Calculated properties

| crystal | space group | functional | long-wavelength refractive index | optical permittivity ε_opt | optical constant n at 589 nm | optical birefringence (λ → ∞) | 589 nm birefringence | Abbe number |
|---|---|---|---|---|---|---|---|---|
| Sm5O4(SeO3)2Cl3 | No. 12 | r²SCAN shifted to the HSE06 gap | 1.89 | 3.59 | 1.93 | 0.102 | 0.109 | 41 |